At the r2SCAN meta-GGA level, Zr3SbN (space group Cmcm) shows an energy of formation of -1.22 eV per atom.
At the r2SCAN+U level, CuO6Ra2Te (space group C2/m) shows an energy of formation of -2.03 eV per atom.
According to r2SCAN meta-GGA, IrY4Zn3 (space group P4/mmm) has an energy of formation of -0.52 eV per atom.
At the r2SCAN meta-GGA level, YPd3Cu2 (space group P6/mmm) shows an energy of formation of -0.46 eV per atom.
According to r2SCAN+rVV10, C11H8Br2 (space group P21) has an energy of formation of 0.13 eV per atom.
According to r2SCAN+U, Cs3PuNb2O8 (space group P-3m1) has an energy of formation of -2.84 eV per atom.
According to r2SCAN+rVV10, I6Na2RbTl3 (space group C2/m) has an energy of formation of -1.11 eV per atom.
According to r2SCAN meta-GGA, Al5Mn2 (space group C2/m) has an energy of formation of -0.20 eV per atom.
According to r2SCAN meta-GGA, CrLi2Se4U (space group P2/m) has an energy of formation of -1.31 eV per atom.
At the r2SCAN meta-GGA level, Ag3InMg (space group P21/c) shows an energy of formation of -0.08 eV per atom.
According to r2SCAN meta-GGA, freieslebenite AgPbS3Sb has an energy of formation of -0.39 eV per atom.
At the r2SCAN+U level, K3O9Pu2Sr (space group Cm) shows an energy of formation of -2.49 eV per atom.